Computed values

We ran PET-OMat-S+D3(BJ) (machine-learned potential) on Zr2I5Cl (Amm2) and found that its polycrystalline shear modulus in the Voigt-Reuss-Hill approximation is 8.37 GPa, its VRH Young's modulus is 20.89 GPa and its ν_H is 0.248.
When monoclinic Ir-Al compound Ir7Al3 (C2/m) is calculated with MACE-MPA-0 (machine-learned potential), the polycrystalline shear modulus in the Voigt-Reuss-Hill approximation is 101.6 GPa, the VRH Young's modulus is 274.3 GPa, the ν_H is 0.350, the longitudinal acoustic velocity (polycrystalline average) is 5.133 km/s, the transverse acoustic velocity v_T in polycrystalline form is 2.468 km/s and the elastic Debye temperature θ_D is 341.1 K.
We ran PET-OMat-S (machine-learned potential) on D022 VPt3 (I4/mmm) and found that its polycrystalline shear modulus in the Voigt-Reuss-Hill approximation is 96.64 GPa, its VRH Young's modulus is 255.6 GPa, its elastic stiffness constant C11 is 317.3 GPa, its elastic stiffness constant C12 is 211.2 GPa, its elastic stiffness constant C13 is 195.2 GPa and its elastic stiffness constant C33 is 322.9 GPa.
We ran PET-OMAD-S (machine-learned potential) on Cd6LaSc (P4/mmm) and found that its polycrystalline shear modulus in the Voigt-Reuss-Hill approximation is 18.37 GPa, its VRH Young's modulus is 49.84 GPa, its elastic stiffness constant C11 is 90.43 GPa, its elastic stiffness constant C12 is 32.39 GPa, its elastic stiffness constant C13 is 51.18 GPa and its elastic stiffness constant C33 is 70.70 GPa.
We ran SevenNet-l3i5 (machine-learned potential) on trigonal vanadium carbide (V2C) (P-3m1) and found that its polycrystalline shear modulus in the Voigt-Reuss-Hill approximation is 75.39 GPa, its VRH Young's modulus is 201.8 GPa, its elastic stiffness constant C11 is 317.5 GPa, its elastic stiffness constant C12 is 127.0 GPa, its elastic stiffness constant C13 is 157.1 GPa and its elastic stiffness constant C33 is 365.4 GPa.
When tetragonal Ru-Pt-Zn compound RuPt4Zn (P4/mmm) is calculated with PET-OMat-S (machine-learned potential), the polycrystalline shear modulus in the Voigt-Reuss-Hill approximation is 87.86 GPa, the VRH Young's modulus is 233.1 GPa, the elastic stiffness constant C11 is 374.7 GPa, the elastic stiffness constant C12 is 136.0 GPa, the elastic stiffness constant C13 is 174.4 GPa and the elastic stiffness constant C33 is 302.5 GPa.
When rhombohedral Sc-Ag-Ni-Al compound Sc4Ag2NiAl (R-3m) is calculated with SevenNet-0 (machine-learned potential), the polycrystalline shear modulus in the Voigt-Reuss-Hill approximation is 13.00 GPa, the VRH Young's modulus is 36.94 GPa, the elastic stiffness constant C11 is 93.68 GPa, the elastic stiffness constant C12 is 71.14 GPa, the elastic stiffness constant C13 is 61.67 GPa and the elastic stiffness constant C33 is 120.8 GPa.
When MgSc2SiO6 (R-3) is calculated with DFT (r2SCAN), the polycrystalline shear modulus in the Voigt-Reuss-Hill approximation is 98.32 GPa, the VRH Young's modulus is 244.3 GPa, the elastic stiffness constant C11 is 354.2 GPa, the elastic stiffness constant C12 is 135.3 GPa and the elastic stiffness constant C13 is 52.93 GPa.
We ran SevenNet-0 (machine-learned potential) on orthorhombic Ca-Ir-Ga-Sn compound CaIrGaSn (Cmc2_1) and found that its polycrystalline shear modulus in the Voigt-Reuss-Hill approximation is 19.66 GPa, its VRH Young's modulus is 53.83 GPa, its ν_H is 0.369, its longitudinal acoustic velocity (polycrystalline average) is 3.383 km/s, its transverse acoustic velocity v_T in polycrystalline form is 1.542 km/s and its elastic Debye temperature θ_D is 187.2 K.
When monoclinic ordered Al2S0.5Se2.5 (C2/m) is calculated with PET-OMAD-S (machine-learned potential), the polycrystalline shear modulus in the Voigt-Reuss-Hill approximation is 33.40 GPa, the VRH Young's modulus is 83.21 GPa, the ν_H is 0.246, the longitudinal acoustic velocity (polycrystalline average) is 4.757 km/s, the transverse acoustic velocity v_T in polycrystalline form is 2.761 km/s and the elastic Debye temperature θ_D is 334.5 K.
When trigonal cesium lithium titanium chloride (Cs2LiTiCl6) (P-3m1) is calculated with SevenNet-0 (machine-learned potential), the polycrystalline shear modulus in the Voigt-Reuss-Hill approximation is 4.36 GPa, the VRH Young's modulus is 11.67 GPa, the elastic stiffness constant C11 is 19.42 GPa, the elastic stiffness constant C12 is 9.79 GPa, the elastic stiffness constant C13 is 4.83 GPa and the elastic stiffness constant C33 is 32.14 GPa.
We ran DFT (PBEsol) on tetragonal potassium nickel hydride (K2NiH4) (I4/mmm) (at the lattice parameters of Rb2NiH4) and found that its polycrystalline shear modulus in the Voigt-Reuss-Hill approximation is 6.66 GPa, its VRH Young's modulus is 16.08 GPa, its elastic stiffness constant C11 is 19.00 GPa, its elastic stiffness constant C12 is 5.10 GPa and its elastic stiffness constant C13 is 2.23 GPa.
We ran PET-OMat-S (machine-learned potential) on cubic Rh-Li compound Rh7Li (Fm-3m) and found that its polycrystalline shear modulus in the Voigt-Reuss-Hill approximation is 116.9 GPa, its VRH Young's modulus is 296.2 GPa, its elastic stiffness constant C11 is 316.8 GPa, its elastic stiffness constant C12 is 158.5 GPa, its elastic stiffness constant C44 is 151.9 GPa and its ν_H is 0.266.
When tetragonal V-Nb-Ir compound V2NbIr3 (P4/mmm) is calculated with SevenNet-0 (machine-learned potential), the polycrystalline shear modulus in the Voigt-Reuss-Hill approximation is 48.42 GPa, the VRH Young's modulus is 136.6 GPa, the elastic stiffness constant C11 is 310.9 GPa, the elastic stiffness constant C12 is 243.2 GPa, the elastic stiffness constant C13 is 232.4 GPa and the elastic stiffness constant C33 is 273.7 GPa.
We ran PET-OMat-S (machine-learned potential) on Ta8Nb2Ni (C2/m) and found that its polycrystalline shear modulus in the Voigt-Reuss-Hill approximation is 39.92 GPa, its VRH Young's modulus is 111.9 GPa, its ν_H is 0.401, its longitudinal acoustic velocity (polycrystalline average) is 4.087 km/s, its transverse acoustic velocity v_T in polycrystalline form is 1.660 km/s and its elastic Debye temperature θ_D is 215.0 K.
We ran MACE-MPA-0 (machine-learned potential) on Ta4Au (Fmmm) and found that its polycrystalline shear modulus in the Voigt-Reuss-Hill approximation is 54.92 GPa, its VRH Young's modulus is 150.9 GPa, its ν_H is 0.374, its longitudinal acoustic velocity (polycrystalline average) is 4.021 km/s, its transverse acoustic velocity v_T in polycrystalline form is 1.806 km/s and its elastic Debye temperature θ_D is 230.7 K.